DFT results

| Formula | Symmetry | Method | Remark | Result |
|---|---|---|---|---|
| ZrBe2Si2 (zirconium beryllium silicide) | I4/mmm | r2SCAN | - | average volume per atom 13.5 Å3/atom |
| LaMn3Rh4O12 (lanthanum manganese rhodium oxide) | Im-3 | PBE | - | formation energy per atom -1.40 eV/atom |
| Sm(OH)S·H2O | Pm | vdW-DF-cx | - | formation energy per atom -1.58 eV/atom |
| Bi2S3Se2Sn2 | P-3m1 | the Wannier-Mott model (on r²SCAN's masses and permittivity) | by the Wannier-Mott model | calculated exciton binding energy included in the optical gap 0.00 eV |